Calculated properties

When AlSCl in R3m, rhombohedral is calculated with r²SCAN+rVV10, the atomic volume is 22.9 Å³ per atom.

We ran PBEsol on CaSb$_{2}$SnO$_{6}$ in R3, rhombohedral (shear strain of +0.75% between the [1$\bar{1}$00] and [0001] directions) (remark: without LO-TO splitting) and found that its highest Γ-point phonon frequency is 660 1/cm.

When Al$_{4}$NP$_{2}$Sb in P$\bar{4}$m2, tetragonal ((110)-plane biaxial strain: +1.6%) is calculated with HSE06, the atomic volume is 19.4 Å³ per atom.

We ran r²SCAN0 on AgNa$_{3}$I$_{3}$Br in Pm$\bar{3}$m, cubic and found that its computed energy band gap is 3.12 eV.